First-principles data

| Compound | Symmetry | Case | Theory | Remark | Result |
|---|---|---|---|---|---|
| ordered Sr0.25Ca0.75O | Pm-3m | interstitial oxygen, at the defect's most favorable μ limit | r²SCAN with HSE06 band edges | further charges may be stable | formation energy (charge 0, Fermi level at VBM) 1.96 eV; formation energy (charge -1, Fermi level at VBM) 4.89 eV; formation energy (charge -2, Fermi level at VBM) 7.74 eV |
| orthorhombic scandium tungstate | - | chlorine substitutional on oxygen, Wyckoff 8d, x = 0.17, y = 0.36, z = 0.2, optimal growth conditions for forming this defect | r²SCAN with HSE06 band edges | - | formation energy (charge +1, Fermi level at VBM) -2.21 eV; formation energy (charge 0, Fermi level at VBM) 1.92 eV; formation energy (charge -1, Fermi level at VBM) 7.08 eV |
| Cu2SSiTe3Zn | Cm | fluorine substitutional on tellurium, 2a position (0.62, 0, 0.21), optimal growth conditions for forming this defect | r²SCAN with HSE06 band edges | - | formation energy (charge +1, Fermi level at VBM) 1.01 eV; formation energy (charge 0, Fermi level at VBM) 2.09 eV; formation energy (charge -1, Fermi level at VBM) 3.20 eV |
| Na2BeB2O5 | C2/c | O vacancy, site 8f at 0.16 0.33 0.66, in the growth that favours it most | r²SCAN with HSE06 band edges | further charges may be stable | formation energy (charge +2, Fermi level at VBM) -4.10 eV; formation energy (charge +1, Fermi level at VBM) -1.45 eV; formation energy (charge 0, Fermi level at VBM) 2.04 eV |